Simulation summary

Calculations on monoclinic ScSbO3 in C2/c with r2SCAN shifted to the HSE06 gap yield a real part of the refractive index for E ∥ b at 589 nm of 2.16, a n at 589 nm along the indicatrix axis 46° from the crystallographic c axis of 2.25 and a RI at 589 nm (vibration direction 29° from a) of 2.27.
Calculations on rhombohedral TlRh(CO3)2 in R-3 with r2SCAN shifted to the HSE06 gap yield a refractive index perpendicular to the c axis at 589 nm of 2.20 and a RI at 589 nm (along c) of 1.88.
Calculations on C-type vanadium(III) metaphosphate with r2SCAN+U shifted to the HSE06 gap yield a real part of the refractive index for E ∥ b at 589 nm of 1.64, a RI at 589 nm (along c) of 1.66 and a RI (589 nm, ⊥ bc plane) of 1.67.
Calculations on La3UO6Cl3 in P63/m with r2SCAN shifted to the HSE06 gap yield a refractive index perpendicular to the c axis at 589 nm of 2.13 and a RI at 589 nm (along c) of 2.18.
Calculations on NaCdAsO4 in Pnma with r2SCAN shifted to the HSE06 gap yield a n (E ∥ a, λ = 589 nm) of 1.76, a real part of the refractive index for E ∥ b at 589 nm of 1.75 and a RI at 589 nm (along c) of 1.77.
Calculations on tetragonal BaCr4Sb2O12 in I4/m with r2SCAN+U shifted to the HSE06 gap yield a refractive index perpendicular to the c axis at 589 nm of 1.99 and a RI at 589 nm (along c) of 2.08.
Calculations on C9H16N2O6 in Cc with r2SCAN+rVV10 shifted to the HSE06 gap yield a RI at 589 nm (vibration direction 24° from a) of 1.56, a real part of the refractive index for E ∥ b at 589 nm of 1.62 and a n at 589 nm along the indicatrix axis 20° from the crystallographic c axis of 1.64.
With r2SCAN shifted to the HSE06 gap, we obtain for La3Tc2O10 in C2/m a RI at 589 nm (vibration direction 11° from a) of 2.41, a n at 589 nm along the indicatrix axis 35° from the crystallographic c axis of 2.60 and a n (λ = 589 nm, E at 13° to b) of 2.70.